Simulation summary

Compound & Space group & Case & Theory & Remark & Calculated electronic band gap [eV] \\
\hline
GeSnSSe & R3m & -1% biaxial strain in the (0001) plane & r²SCAN & doubtful: the gap is so narrow that the bands may be crossed or inverted & 0.1 \\
ordered MgS0.5Se0.5 & P3m1 & - & GGA-PBEsol & - & 2.7 \\
CuCrHfSe4 & P2/m & - & HSE & doubtful: the step to a band edge, which was taken from another method's bands, may not hold here & 0.7 \\
half-Heusler MgNiBi & - & - & GGA-PBEsol & - & 0.0 \\